Q: What does r2SCAN+rVV10 give for triclinic In$_{23}$C$_{40}$F$_{37}$ (space group No. 1) (spin-unpolarized)?
A: The density is 4.38 g/cm³ and the cohesive energy is 5.39 eV/atom.

Q: What does r2SCAN give for Ag2Zn2O3(O2) (space group P-4m2)?
A: The density is 5.83 g/cm³, the energy above competing phases is 77 meV/atom, the cohesive energy is 3.27 eV/atom and the states at Fermi level is 0.17 per eV per atom.

Task: estimate the r2SCAN+rVV10 result for monoclinic B$_{8}$O$_{3}$S$_{6}$ (space group No. 5) (spin-unpolarized).
Answer: density 2.27 g/cm³ and cohesive energy 5.63 eV/atom

Q: What does r2SCAN give for Mo3MnC (space group P4/nmm)?
A: The density is 8.83 g/cm³, the energy above competing phases is 123 meV/atom, the cohesive energy is 5.50 eV/atom and the states at Fermi level is 0.49 per eV per atom.

Q: What does r2SCAN give for triclinic La$_{3}$MoO$_{6}$ (space group No. 1)?
A: The density is 6.02 g/cm³, the energy above competing phases is 45 meV/atom and the cohesive energy is 6.70 eV/atom.

Q: What does r2SCAN+rVV10 give for trigonal CuSnP (space group No. 164)?
A: The density is 6.37 g/cm³, the energy above competing phases is 54 meV/atom, the cohesive energy is 3.76 eV/atom and the states at Fermi level is 0.38 per eV per atom.

Task: estimate the r2SCAN result for monoclinic Li$_{2}$RhO$_{3}$ (lithium rhodate(IV)) (space group No. 12).
Answer: density 5.15 g/cm³, energy above competing phases -10 meV/atom, cohesive energy 4.44 eV/atom and states at Fermi level 0.35 per eV per atom

Q: What does rev-vdW-DF2 give for monoclinic ClF·HF (space group No. 11)?
A: The density is 2.02 g/cm³ and the energy above competing phases is 81 meV/atom.